DFT results

crystal & symmetry & system & method & remark & result \\
\hline
ScHfIr2 & P4/mmm & Ta substituting for Sc, 1 in 8 & optB86b-vdW & doubtful & density of states within about 0.4 eV of the Fermi level 0.693 states/eV per atom \\
V3B2(100) slab & P4/mbm, #127 & 8.5 Å film & PET-OMat-S (machine-learned potential) & - & surface energy 3.76 J/m2 \\